First-principles data

1. anticotunnite Rb₂S (010) surface, 7.6-Å-thick slab: DFT (PBEsol) average distance from each atom to its closest neighbor 3.108 Å, geometric slab thickness excluding atomic radii 6.678 Å, shortest interatomic distance d_min 3.042 Å
2. MgZnO₂ (010) surface in Cm, 5.0-Å-thick slab: DFT-LDA CBM depth below vacuum 3.39 eV
3. Pt₃Se₄S₂ in R3, ultrathin sheet, 1-layer: PBE+D3(BJ) (remark: doubtful) CBM depth below vacuum 4.17 eV
4. GaAs, (110) slab, thickness ~8 Å, Sb replacing the outermost As atoms: revPBE CBM depth below vacuum 3.43 eV
5. AlGa₂N₃ in Cmc2₁: DFT (PBE) mean bond length at the Al site for 4-fold coordination 1.902 Å
6. Mg₂SSe in R3m: r2SCAN meta-GGA calculated width of the largest electronic gap close to EF 3.458 eV, calculated E_gap (HOMO-LUMO) 3.458 eV
7. SiGe in Cm, (010) surface, 5.9 Å film, hydrogen-capped: PBE0@PBE CBM depth below vacuum 2.66 eV
8. MoReS2Te2 in Imm2: RPBE density of states N(E) averaged over approximately EF ± 0.4 eV 0.399 states/eV per atom
9. SnO₂ in P3₁21: DFT (PBE) Γ-point frequency of the computational cell's topmost phonon branch 753.2 cm^-1
10. AuGaAl in R3̄m: PET-MAD-S 1.6 (machine-learned potential) B0 96 GPa
11. Sn2PbO4 in P42/mbc: MACE-MPA-0 (machine-learned potential) cell volume per atom 18.7 Å^3/atom
12. Cd₂SeTe in P3m1, Sb_Te, sublattice concentration 1/9: DFT (PBE) (remark: doubtful: it includes the strain energy of another functional's geometry) ΔE_sub 1.77 eV
13. Hf₃ZrSe₈ in P2/m, ultrathin sheet, 1-layer: rev-vdW-DF2 E_form -1.31 eV per atom
14. TiGeO₄ in Cmmm, V_O (q = 0) (next to 1 Ge and 2 Ti), simulation box of 24 atoms: RPBE calculated width of the largest electronic gap close to EF 1.174 eV, calculated E_gap (HOMO-LUMO) 1.174 eV
15. SiTe₂ in P3̄m1, ultrathin sheet, 1-layer: PBE+D3(BJ) average distance from each atom to its closest neighbor 2.710 Å, thickness excluding van der Waals radii 3.256 Å, a-axis lattice constant 3.752 Å
16. 6R-TaS2 in R3m: r2SCAN+SOC density of states N(E) averaged over approximately EF ± 0.4 eV 0.503 states/eV per atom
17. GaAl₂P₃ (112̄0) surface in P3m1, 3.9-Å-thick slab: DFT (PBEsol) average distance from each atom to its closest neighbor 2.289 Å, geometric slab thickness excluding atomic radii 2.337 Å, shortest interatomic distance d_min 2.281 Å
18. W₂Se₃Te in P2₁/m: PBE+D3(BJ) a-axis lattice constant 5.758 Å, lattice constant b 3.330 Å, lattice constant c 13.13 Å, density 9.661 g/cm³, average distance from each atom to its closest neighbor 2.565 Å, interaxial angle β in the conventional cell 90.74 deg
19. MnP-type PdGe (001) surface, 6.3-Å-thick slab: DFT (PBE) work function Φ 4.36 eV
20. Al₂NP (112̄0) surface in P3m1, 10.5-Å-thick slab: HSE06 hybrid DFT calculated band-gap energy 1.81 eV
21. CdHgZnTe3 in Imm2: GLLB-SC CBM effective mass 0.04 m_e
22. 2H-CuAlO2 in P63/mmc: DFT-LDA (remark: doubtful: it includes the strain energy of another functional's geometry) E_form -2.41 eV per atom
23. LuF₃ (101̄0) surface in P3̄m1, 10.1-Å-thick slab: DFT (PBEsol) calculated minimum direct band gap 6.316 eV
24. ZrNiAl in P6̄2m: DFT (PBEsol) density of states N(E) averaged over approximately EF ± 0.4 eV 0.578 states/eV per atom